Simulation summary

Compound, Space group, Theory, Remark, ΔHf [eV per atom]
rhombohedral ScInN2, No. 166, DFT-PBE, -, -0.78
tetragonal CsKPb2Cl6, No. 123, DFT-PBEsol, -, -1.49
WMoN2, P3m1, AM05, -, -0.35
rhombohedral TlNbCGe, No. 160, DFT (LDA), doubtful: it includes the strain energy of another functional's geometry, 0.49